DFT results

| crystal | symmetry | case | method | result |
|---|---|---|---|---|
| TaVGe4 | C2/m | - | DFT (r2SCAN) | average Bader volume of Ta 14.7 Å^3; average Bader volume of V 10.8 Å^3; average Bader volume of Ge 16.6 Å^3 |
| Y2Pt4CuSb3 | P-4m2, #115 | 121Sb Mössbauer resonance | DFT (r2SCAN) | site-averaged isomer shift δIS (rel. to InSb) 2.65 mm/s |
| Tl4Ta2S11 | P-1, #2 | - | r2SCAN+rVV10 | C44 8.2 GPa; C55 11.0 GPa; C66 12.5 GPa; C14 -4.0 GPa; C15 2.4 GPa; C16 -1.9 GPa |
| C12H12Cl4Cu2N6 | C2/c, #15 | - | r2SCAN+rVV10 | conduction-band effective mass at 4° from the a axis 12 m_e; electron mass 4° off the ab-plane normal 36 m_e; electron mass parallel to the b-axis 39 m_e |